Simulation summary

PbCdH₄ (P4/mmm) | DFT (PBE) | density of states within about 0.2 eV of the Fermi energy 0.117 states/eV per atom
InAl₇N₈ (P3m1), +2% biaxial strain in the (10-10) plane | MACE-MPA-0+D3(BJ) (machine-learned potential) | energy difference ΔE with respect to the unstrained lattice 8.842 meV atom⁻¹ | avg. in-plane stress (+ = tension) 6.384 GPa
CdZnSeTe (R3m) | PET-MAD-S 1.6 (machine-learned potential) | lowest q = 0 optical phonon frequency ν_opt (minus sign if imaginary) 40.16 cm⁻¹
Pb₂HfTiO₆ (Fm3̄m), +2.25% biaxial strain in the (001) plane | PBEsol0 (remark: doubtful: the step to a band edge, which was taken from another method's bands, may not hold here) | calculated direct band gap 4.432 eV
Tl2InScF6 (Fm-3m) | PET-OMat-S (machine-learned potential) | V/N 19.9 Å³ per atom
LiAgO (R3m) | MACE-MPA-0 (machine-learned potential) | lowest q = 0 optical phonon frequency ν_opt (minus sign if imaginary) 31.98 cm⁻¹
MgZnSn₂O₆ (Pm), +0.5% uniaxial strain along [010] | vdW-DF | average electron effective mass 0.18 mₑ
PbSnSTe (P4/mmm) | optB88-vdW | formation energy per atom -0.42 eV per atom
GaBAsSb (R3m), at 5 GPa | DFT-LDA | density of states within about 0.2 eV of the Fermi energy 0.349 states/eV per atom | average electron speed at the Fermi level 9.226 10⁵ m/s
Pd₄GeSi₃ (Pm) | PET-OMat-S (machine-learned potential) (remark: without LO-TO splitting) | highest optical phonon frequency at Γ 351 cm⁻¹
Ir₇Ni (C2/m) | DFT (PBEsol) | density of states within about 0.2 eV of the Fermi energy 1.090 states/eV per atom
NbSi₃C₂Ge₂ (Amm2), at 5 GPa | rev-vdW-DF2 | calculated VBM–CBM gap 0.00 eV